DFT results

r2SCAN+rVV10 predicts that Ba2OBrF (P3m1) has a hole mass (in the ab plane) of 5.4 m_e and a hole mass (along c) of 18 m_e.
r2SCAN gives kuksite (Pb3Zn3(TeO6)(PO4)2) a hole mass (in the ab plane) of 5.6 m_e and a hole mass (along c) of 5.7 m_e.
r2SCAN+rVV10 gives 2H-MoTe2 (P63/mmc) a hole mass (in the ab plane) of 1.2 m_e and a hole mass (along c) of 1.9 m_e.
r2SCAN gives Ta2Ru3Si2 (R3m) a hole mass (in the ab plane) of 0.41 m_e and a hole mass (along c) of 2.9 m_e.
r2SCAN+rVV10 gives antimony(III) telluride (Sb2Te3) (C2/m) a hole mass (at 38° from the normal to the ab plane) of 0.12 m_e, a hole mass (along b) of 0.13 m_e and a hole mass (at 38° from a) of 1.1 m_e. When Sb2Te3 (R-3m) is measured, the hole mass is 0.049 m_e (in the basal plane, upper valence band, cyclotron mass, B parallel to c).
r2SCAN+rVV10 gives Na2PuCl5 (Cmcm) a hole mass (along a) of 14 m_e.
r2SCAN+rVV10 gives C34H22F4 (P-1) a hole mass (at 5° from [01−1]) of 0.64 m_e, a hole mass (at 4° from [1−10]) of 4.2 m_e and a hole mass (at 15° from [111]) of 7.7 m_e.
r2SCAN predicts that KPaWO6 (Imma) has a hole mass (along b) of 1.9 m_e, a hole mass (along c) of 3.6 m_e and a hole mass (along a) of 3.7 m_e.